compound; space group; functional; result
Nb₃VS₆; No. 182; r2SCAN; "shortest V–S distance 2.43 Å; shortest Nb–S distance 2.48 Å"
wurtzite ZnS; No. 186; r2SCAN; shortest Zn–S distance 2.33 Å
Zr₃AlC₂ MAX phase; No. 194; r2SCAN; "shortest Zr–C distance 2.26 Å; shortest Zr–Al distance 3.07 Å"
SrV₄O₈; No. 12; r2SCAN+U; "shortest V–O distance 1.78 Å; shortest Sr–O distance 2.54 Å"
NiGeO₃; No. 148; r2SCAN+U; "shortest Ge–O distance 1.86 Å; shortest Ni–O distance 2.02 Å"
C₁₂H₉Ag₃As₂N₂O₁₂; No. 2; r2SCAN+rVV10; "shortest O–H distance 0.99 Å; shortest C–H distance 1.08 Å; shortest O–N distance 1.22 Å; shortest C–O distance 1.33 Å; shortest C–C bond length 1.38 Å; shortest As–O distance 1.67 Å"
LaFe₂AsN; No. 63; r2SCAN; "shortest Fe–N distance 1.92 Å; shortest Fe–As distance 2.45 Å; shortest La–N distance 2.67 Å"
GeAsP; No. 5; r2SCAN+rVV10; "shortest Ge–P distance 2.33 Å; shortest As–P distance 2.34 Å"
InAlAs₂; No. 160; r2SCAN+rVV10; "shortest Al–As distance 2.44 Å; shortest In–As distance 2.59 Å"
Te₂SO₇; No. 31; r2SCAN+rVV10; "shortest S–O distance 1.46 Å; shortest Te–O distance 1.90 Å"
EuAuIn2; Cmcm; r2SCAN; "shortest Au–In distance 2.85 Å; shortest Eu–Au distance 3.18 Å"
apatite-type Ba₂La₃Si₃O₁₂F; -; r2SCAN; "shortest Si–O distance 1.62 Å; shortest La–O distance 2.37 Å; shortest La–F distance 2.52 Å; shortest Ba–O distance 2.67 Å"
Sr2Mn3As2O2; I4/mmm; r2SCAN; "shortest Mn–O distance 2.06 Å; shortest Mn–As distance 2.55 Å; shortest Sr–O distance 2.63 Å"
HgCd₃Te₄; No. 215; r2SCAN+rVV10; "shortest Cd–Te distance 2.82 Å; shortest Hg–Te distance 2.83 Å"
SnSO₄; No. 2; r2SCAN+rVV10; "shortest S–O distance 1.47 Å; shortest Sn–O distance 2.17 Å"
AgIn₃P₂Se₂; No. 115; r2SCAN+rVV10; "shortest In–P distance 2.55 Å; shortest In–Se distance 2.61 Å; shortest Ag–Se distance 2.63 Å"
TaTe₄; No. 130; r2SCAN+rVV10; shortest Ta–Te distance 2.80 Å
BaSr₂MgSi₂O₈; No. 164; r2SCAN; "shortest Si–O distance 1.60 Å; shortest Mg–O distance 2.08 Å; shortest Sr–O distance 2.38 Å; shortest Ba–O distance 2.81 Å"
patronite VS₄; No. 15; r2SCAN+rVV10; "shortest S–S bond length 2.03 Å; shortest V–S distance 2.38 Å"
Y₂NBr₂Cl; No. 12; r2SCAN+rVV10; "shortest Y–N distance 2.23 Å; shortest Y–Cl distance 2.74 Å; shortest Y–Br distance 2.88 Å"
TlIn2Sn2Cl7; C2/m; r2SCAN+rVV10; "shortest Sn–Cl distance 2.61 Å; shortest In–Cl distance 2.78 Å; shortest Tl–Cl distance 3.26 Å"
GaRuO4; P21/c; r2SCAN; "shortest Ru–O distance 1.92 Å; shortest Ga–O distance 1.97 Å"
Ba₃YIr₂O₉; No. 194; r2SCAN; "shortest Ir–O distance 1.96 Å; shortest Y–O distance 2.20 Å; shortest Ba–O distance 2.90 Å"
SnGeS₂; No. 11; r2SCAN+rVV10; "shortest Ge–S distance 2.45 Å; shortest Sn–S distance 2.61 Å"
Cu₂InGaS₄; No. 82; r2SCAN; "shortest Cu–S distance 2.30 Å; shortest Ga–S distance 2.30 Å; shortest In–S distance 2.48 Å"
Sr3ScCrO6; R-3c; r2SCAN+U; "shortest Cr–O distance 2.01 Å; shortest Sc–O distance 2.14 Å; shortest Sr–O distance 2.48 Å"
Ag₃SbTe₄; No. 12; r2SCAN+rVV10; "shortest Ag–Te distance 2.79 Å; shortest Sb–Te distance 3.01 Å"
Hf₆C₅N; No. 12; r2SCAN; "shortest Hf–C distance 2.30 Å; shortest Hf–N distance 2.32 Å"
LaAsOSe₂; No. 129; r2SCAN+rVV10; "shortest As–Se distance 2.35 Å; shortest La–O distance 2.36 Å"
Ca₂BrCl₃; No. 166; r2SCAN+rVV10; "shortest Ca–Cl distance 2.74 Å; shortest Ca–Br distance 2.88 Å"
T-La₂CuO₄; No. 139; r2SCAN; "shortest Cu–O distance 1.89 Å; shortest La–O distance 2.33 Å"
SrYAuSe3; Pnma; r2SCAN+rVV10; "shortest Au–Se distance 2.56 Å; shortest Y–Se distance 2.90 Å; shortest Sr–Se distance 3.10 Å"